Computed values

an O vacancy in amorphous In-Zn oxide (In:Zn = 1:3), 153-atom sample no. 5; HSE06 (relaxed in HSE06) (remark: a learned potential made the glass; not checked against measurements); long-range migration enthalpy Em from the ground-state site, q = +2: 1.31 eV
α-ThSi2-type LaSi2 [I41/amd], r2SCAN structure; PBEsol + Boltzmann transport with a constant mean free path (remark: not checked against measurements); three-axis average of the transverse orbital MR at a field-mean free path product of 100 T nm: 2.3 %; three-axis average of the transverse orbital MR at a field-mean free path product of 1000 T nm: 45 %; orbital LMR at B × MFP = 100 T nm (mean of three axes): 1.3 %; orbital LMR at B × MFP = 1000 T nm (mean of three axes): 25 %
low-cristobalite SiO2(101) carrying 4.9 single silanol (≡Si–OH) sites per nm², etch step (*O)SiF3 + CH2F2(g) → *OCH2F + SiF4(g) (CH2F2 breaking the last Si-O back bond; once the site has reacted with 2 HF), 1.63 nm² cell; r2SCAN+rVV10 (remark: this method missed its lab check on barriers); forward barrier from the adsorbed state: 2.39 eV; TS energy relative to isolated reactants: 1.95 eV; reverse barrier from the adsorbed products: 2.51 eV
Rh(SiH3)(CO)2⁻ + CO dissociation channel of gas-phase Rh(SiH3)(CO)3⁻; ωB97M-V//ωB97X-D3(BJ) (remark: not checked against measurements); D(0 K): 1.23 eV
m-Hf0.5Zr0.5O2 (space group P21/c) with substitutional Al at 6.25% and Sc at 6.25% of cation sites plus charge-compensating vacancies at 3.12% of O sites, stress-free, one quasi-random Hf14Zr14Al2Sc2O62 cell; r2SCAN+rVV10 (remark: not checked against measurements); ε∞ (mean): 4.60
polar orthorhombic (Pca21) HfO2 with Ba on 9.38% of the cation sites and compensating vacancies on 4.69% of the O sites, stress-free, one quasi-random Hf29Ba3O61 cell; r2SCAN+rVV10 (remark: not checked against measurements; a more distorted form of the stress-free polar phase is lower); cell length a: 5.281 Å; cell length b: 5.050 Å; unit-cell parameter c: 5.133 Å
amorphous InGaZnO4 with a surface OH concentration of 6.9 per nm², reaction O-H* + O-SiH(NMe2)2* → (O)2SiH(NMe2)* + HNMe2 (later ligand exchange; following O-H* + SiH(NMe2)3 → O-SiH(NMe2)2* + HNMe2; the grafted Si is bonded to one O of the surface), 1.16 nm² cell; rev-vdW-DF2//r2SCAN+rVV10 (remark: r2SCAN+rVV10 missed its lab check on barriers; may be largely strain; one patch of a glass that a learned potential made); activation energy Ea: 1.20 eV; reverse barrier from the adsorbed products: 0.65 eV; maximum uphill energy along the full pathway through desorption, from any state to any later one: 1.20 eV
SiH2(a) → SiH(a) + H(a) on the Si-terminated (10-12) face of NbSi2; RPBE//rev-vdW-DF2 (remark: not checked against measurements); reaction energy at infinite separation of the adsorbed species: -0.31 eV
Ga2O3 in the amorphous state, O atom (neighbours Ga at 1.84 Å (which has 4 O), Ga at 1.84 Å (4 O), Ga at 2.00 Å (5 O)), defect-free, quenched sample 4; r²SCAN (remark: not checked against measurements; a learned potential made the glass); initial-state O 1s core-level binding energy shift relative to the O average in the defect-free film: 0.03 eV
RhCl(PF3)2 + AlH2 → Rh(PF3)2 + AlH2Cl reaction with all species adsorbed on Al/Rh-terminated RhAl(110); r2SCAN+rVV10//rev-vdW-DF2 (remark: this method puts whole depositions too far uphill); reaction energy at infinite separation of the adsorbed species: -1.55 eV
gaseous ZrCl3(NHtBu), name: (tert-butylamido)trichlorozirconium; ωB97M-V//ωB97X-D3(BJ); Zr 4d character of the excess-electron orbital in the relaxed anion: 76 %; Cl 3p character of the excess-electron orbital in the relaxed anion: 10 %; Zr 5s character of the excess-electron orbital in the relaxed anion: 4 %; weight of the relaxed anion's excess-electron orbital outside the span of the occupied free-atom shells: 7 %; r.m.s. radius of the attached electron's orbital in the geometry-optimised anion: 1.6 Å
substrate-free HfO2 film 5 cation layers thick, cut parallel to the (110) plane of the monoclinic P21/c crystal, bare; r2SCAN+rVV10 (remark: the same calculation in HSE06 missed its lab check; the k-mesh can miss a band edge); IE from the bulk valence band edge (higher-E_vac face): 6.25 eV; bulk-based ionization potential (IP) of the surface with lower E_vac: 6.22 eV